According to r²SCAN+rVV10, UFr4S5 (space group I4) has an average Bader charge of Fr of 0.81 e, an average Bader charge of U of 2.16 e and an average Bader charge of S of -1.08 e.

At the r²SCAN+rVV10 level, C<sub>5</sub>H<sub>7</sub>Cl<sub>3</sub>O (space group P2<sub>1</sub>/c, No. 14) shows an average Bader charge of C of 0.25 e, an average Bader charge of H of 0.07 e, an average Bader charge of O of -1.23 e and an average Bader charge of Cl of -0.18 e.

According to r²SCAN+U, FeCr<sub>4</sub>F<sub>12</sub> (space group Immm, No. 71) has an average Bader charge of Fe of 1.62 e, an average Bader charge of Cr of 1.88 e and an average Bader charge of F of -0.76 e.

At the r²SCAN+rVV10 level, K2ScInI6 (space group R3) shows an average Bader charge of K of 0.85 e, an average Bader charge of Sc of 1.81 e, an average Bader charge of In of 0.66 e and an average Bader charge of I of -0.69 e.

According to r2SCAN, TlCuScS<sub>3</sub> (space group P2<sub>1</sub>/m, No. 11) has an average Bader charge of Tl of 0.69 e, an average Bader charge of Cu of 0.58 e, an average Bader charge of Sc of 1.85 e and an average Bader charge of S of -1.04 e.

According to r2SCAN, Ca<sub>3</sub>AlP<sub>3</sub> (space group Cmce, No. 64) has an average Bader charge of Ca of 1.45 e, an average Bader charge of Al of 2.10 e and an average Bader charge of P of -2.15 e.

At the r2SCAN level, Sc6Bi3As2Te (space group C2/m) shows an average Bader charge of Sc of 1.59 e, an average Bader charge of Bi of -1.50 e, an average Bader charge of As of -1.83 e and an average Bader charge of Te of -1.37 e.

At the r²SCAN+rVV10 level, ThTe<sub>2</sub>Br<sub>2</sub> (space group C2/m, No. 12) shows an average Bader charge of Th of 2.19 e, an average Bader charge of Te of -0.45 e and an average Bader charge of Br of -0.65 e.

According to r²SCAN+rVV10, NaLiGeBr4 (space group Imma) has an average Bader charge of Na of 0.87 e, an average Bader charge of Li of 0.90 e, an average Bader charge of Ge of 1.02 e and an average Bader charge of Br of -0.70 e.

According to r2SCAN, Pd<sub>8</sub>CuAu<sub>3</sub> (space group P1, No. 1) has an average Bader charge of Pd of 0.01 e, an average Bader charge of Cu of 0.36 e and an average Bader charge of Au of -0.15 e.

At the r2SCAN level, Ca<sub>2</sub>Rh<sub>5</sub>Ge<sub>4</sub> (space group Fmmm, No. 69) shows an average Bader charge of Ca of 1.46 e, an average Bader charge of Rh of -0.70 e and an average Bader charge of Ge of 0.15 e.

At the r²SCAN+rVV10 level, BiInSnBr6 (space group P-31c) shows an average Bader charge of Bi of 1.52 e, an average Bader charge of In of 0.79 e, an average Bader charge of Sn of 1.20 e and an average Bader charge of Br of -0.58 e.

At the r²SCAN+rVV10 level, K<sub>3</sub>Y<sub>2</sub>CrSe<sub>6</sub> (space group C2/m, No. 12) shows an average Bader charge of K of 0.79 e, an average Bader charge of Y of 1.96 e, an average Bader charge of Cr of 1.32 e and an average Bader charge of Se of -1.27 e.

At the r2SCAN level, Ca2Pt4Si3As (space group P-4m2) shows an average Bader charge of Ca of 1.45 e, an average Bader charge of Pt of -1.39 e, an average Bader charge of Si of 0.89 e and an average Bader charge of As of 0.01 e.

At the r²SCAN+rVV10 level, SrAl<sub>2</sub>SnS<sub>6</sub> (space group C2/c, No. 15) shows an average Bader charge of Sr of 1.56 e, an average Bader charge of Al of 2.36 e, an average Bader charge of Sn of 1.70 e and an average Bader charge of S of -1.33 e.

At the r²SCAN+rVV10 level, InSn<sub>4</sub>Te<sub>5</sub> (space group Immm, No. 71) shows an average Bader charge of In of 0.65 e, an average Bader charge of Sn of 0.68 e and an average Bader charge of Te of -0.68 e.

At the r2SCAN level, SrTaS<sub>3</sub> (space group Pnma, No. 62) shows an average Bader charge of Sr of 1.54 e, an average Bader charge of Ta of 2.03 e and an average Bader charge of S of -1.19 e.

According to r²SCAN+rVV10, ordered La<sub>2</sub>SbTe<sub>0.5</sub>S<sub>0.5</sub> (space group Imma, No. 74) has an average Bader charge of La of 1.57 e, an average Bader charge of Sb of -1.67 e, an average Bader charge of Te of -1.41 e and an average Bader charge of S of -1.52 e.

At the r2SCAN level, TiNb<sub>3</sub>C<sub>4</sub> (space group Cmmm, No. 65) shows an average Bader charge of Ti of 1.77 e, an average Bader charge of Nb of 1.86 e and an average Bader charge of C of -1.84 e.

According to r2SCAN, Y<sub>2</sub>PtSi<sub>2</sub> (space group P4/mbm, No. 127) has an average Bader charge of Y of 1.51 e, an average Bader charge of Pt of -1.77 e and an average Bader charge of Si of -0.62 e.

At the r2SCAN level, Ti<sub>2</sub>MnCoPt<sub>2</sub>Al<sub>2</sub> (space group P-4m2, No. 115) shows an average Bader charge of Ti of 1.48 e, an average Bader charge of Mn of -0.47 e, an average Bader charge of Co of -0.63 e, an average Bader charge of Pt of -2.81 e and an average Bader charge of Al of 1.88 e.

At the r2SCAN level, Mg5Pt3 (space group I4/mcm) shows an average Bader charge of Mg of 1.57 e and an average Bader charge of Pt of -2.62 e.

According to r2SCAN, Sr<sub>2</sub>LaGaO<sub>5</sub> (space group Fmmm, No. 69) has an average Bader charge of Sr of 1.60 e, an average Bader charge of La of 2.08 e, an average Bader charge of Ga of 1.82 e and an average Bader charge of O of -1.42 e.

At the r2SCAN level, ScCuSi (space group P-62m) shows an average Bader charge of Sc of 1.54 e, an average Bader charge of Cu of -0.38 e and an average Bader charge of Si of -1.16 e.

According to r²SCAN+rVV10, C18H30CdN4O6S2 (space group P-1) has an average Bader charge of N of -1.11 e, an average Bader charge of H of 0.10 e, an average Bader charge of Cd of 1.29 e, an average Bader charge of C of 0.11 e, an average Bader charge of O of -1.41 e and an average Bader charge of S of 3.41 e.

According to r2SCAN, Nb2W3Mo2 (space group C2/m) has an average Bader charge of Nb of 0.70 e, an average Bader charge of W of -0.30 e and an average Bader charge of Mo of -0.25 e.

At the r2SCAN level, CaAs3 (space group P-1) shows an average Bader charge of Ca of 1.44 e and an average Bader charge of As of -0.48 e.

At the r²SCAN+rVV10 level, Ca<sub>2</sub>ZnSbP (space group P2<sub>1</sub>/m, No. 11) shows an average Bader charge of Ca of 1.45 e, an average Bader charge of Zn of 0.16 e, an average Bader charge of Sb of -1.34 e and an average Bader charge of P of -1.71 e.

At the r2SCAN level, PdZn4 (space group Cmmm) shows an average Bader charge of Pd of -0.54 e and an average Bader charge of Zn of 0.13 e.

At the r²SCAN+rVV10 level, C<sub>15</sub>H<sub>22</sub>O<sub>2</sub> (space group P2<sub>1</sub>, No. 4) shows an average Bader charge of C of 0.12 e, an average Bader charge of H of 0.03 e and an average Bader charge of O of -1.21 e.

At the r²SCAN+U level, KIn2PuBr6 (space group R3) shows an average Bader charge of K of 0.86 e, an average Bader charge of In of 0.75 e, an average Bader charge of Pu of 1.95 e and an average Bader charge of Br of -0.72 e.

According to r²SCAN+rVV10, C<sub>6</sub>H<sub>6</sub>N<sub>4</sub>NiS<sub>2</sub> (space group P2<sub>1</sub>2<sub>1</sub>2<sub>1</sub>, No. 19) has an average Bader charge of Ni of 1.26 e, an average Bader charge of C of 0.53 e, an average Bader charge of N of -1.38 e, an average Bader charge of H of 0.11 e and an average Bader charge of S of 0.19 e.